Simulation summary

PbSiSb2 (R3m), at 2 GPa by rev-vdW-DF2 => volumetric strain -16.93 %